Simulation summary

compound; symmetry; case; functional; result
CdSnSeTe; P3m1; on the lattice of CdZnSeTe; PBEsol; "mean nearest-neighbour distance 2.548 Å; average nearest-neighbor distance at the 4-coordinate Sn site 2.660 Å"
lead selenide; -; 2D form, isotropic in-plane strain of -1.2%; PBE; "mean nearest-neighbour distance 2.833 Å; geometric thickness (center to center of the outermost atoms) 2.884 Å; d_min(Se–first shell) 2.833 Å; longest Se bond length in the first coordination shell 3.076 Å"
N4 Ti2 W1 Zr1; P-3m1; shear strain of +4.5% between the [1-100] and [11-20] directions; PBEsol; "mean nearest-neighbour distance 2.146 Å; d_min(W–first shell) 2.188 Å; longest W bond length in the first coordination shell 2.197 Å"
Ga1 O3 Sc1; C2/m; with the lattice vectors of LuGaO3; PBEsol; "mean nearest-neighbour distance 1.934 Å; average nearest-neighbor distance at the 6-coordinate Sc site 2.179 Å"